With r²SCAN's bands fitted to HSE06's (with spin-orbit coupling), we obtain for indium monoselenide (No. 58) (temperature: 600, bands: hse06, carriers: electrons, doping: 19) a HSE06+SOC band gap of the bands used of 1.17 eV. With r²SCAN's bands fitted to HSE06's (with spin-orbit coupling), we obtain for HgAs₄ (No. 19) (temperature: 600, bands: hse06, carriers: electrons, doping: 19) a HSE06+SOC band gap of the bands used of 1.08 eV. Calculations on BaCd₂Sb₂ (No. 62) (temperature: 600, bands: hse06, carriers: electrons, doping: 19) with r²SCAN's bands fitted to HSE06's (with spin-orbit coupling) yield a HSE06+SOC band gap of the bands used of 0.52 eV. Calculations on CdI (P63/mmc) (temperature: 600, bands: hse06, carriers: holes, doping: 19) with r²SCAN's bands fitted to HSE06's (with spin-orbit coupling) yield a HSE06+SOC band gap of the bands used of 2.50 eV. With r²SCAN's bands fitted to HSE06's (with spin-orbit coupling), we obtain for MgZn₂P₂ (No. 164) (temperature: 600, bands: hse06, carriers: electrons, doping: 19) a HSE06+SOC band gap of the bands used of 1.22 eV. With r²SCAN's bands fitted to HSE06's (with spin-orbit coupling), we obtain for magnesium antimonide (No. 122) (temperature: 300, bands: hse06, carriers: electrons, doping: 19) a HSE06+SOC band gap of the bands used of 1.50 eV. With r²SCAN's bands fitted to HSE06's (with spin-orbit coupling), we obtain for Rb2InAlSn4 (P21) (temperature: 900, bands: hse06, carriers: electrons, doping: 19) a HSE06+SOC band gap of the bands used of 0.65 eV. Calculations on Rb₂Na₂Sn₂Sb₂BrCl (No. 160) with r²SCAN's bands fitted to HSE06's (with spin-orbit coupling) yield a HSE06+SOC band gap of the bands used of 0.94 eV. With r²SCAN's bands fitted to HSE06's (with spin-orbit coupling), we obtain for monoclinic Ga2S3 (Cc) (temperature: 300, bands: hse06, carriers: electrons, doping: 19) a HSE06+SOC band gap of the bands used of 2.95 eV. Calculations on Ca₃Hg₃Sb₄ (No. 220) (temperature: 300, bands: hse06, carriers: electrons, doping: 19) with r²SCAN's bands fitted to HSE06's (with spin-orbit coupling) yield a HSE06+SOC band gap of the bands used of 0.46 eV. With r²SCAN's bands fitted to HSE06's (with spin-orbit coupling), we obtain for Cd₃Se₂S (No. 9) a HSE06+SOC band gap of the bands used of 1.60 eV. With r²SCAN's bands fitted to HSE06's (with spin-orbit coupling), we obtain for BiGeTe₃ (No. 148) (temperature: 600, bands: hse06, carriers: holes, doping: 19) a HSE06+SOC band gap of the bands used of 0.53 eV. Calculations on ordered In₀.₅Ga₀.₅Te (No. 160) (temperature: 600, bands: hse06, carriers: electrons, doping: 19) with r²SCAN's bands fitted to HSE06's (with spin-orbit coupling) yield a HSE06+SOC band gap of the bands used of 0.47 eV. With r²SCAN's bands fitted to HSE06's (with spin-orbit coupling), we obtain for CdZnSb₃As (No. 76) (temperature: 600, bands: hse06, carriers: electrons, doping: 19) a HSE06+SOC band gap of the bands used of 1.08 eV. Calculations on TlCuHfTe₃ (No. 62) with r²SCAN's bands fitted to HSE06's (with spin-orbit coupling) yield a HSE06+SOC band gap of the bands used of 0.51 eV. Calculations on BiIrTe (No. 198) (temperature: 600, bands: hse06, carriers: holes, doping: 19) with r²SCAN's bands fitted to HSE06's (with spin-orbit coupling) yield a HSE06+SOC band gap of the bands used of 0.90 eV.